First-principles data

When an ordered alloy with calcium at a site fraction x = 1/8 on the aluminum sublattice of AlN (space group P63mc, #186) (wurtzite structure, neutral Al7CaN8 cell of symmetry Cm) is calculated with r2SCAN meta-GGA, the volume change per Ca atom (from the pure host) is 12.2 Å³.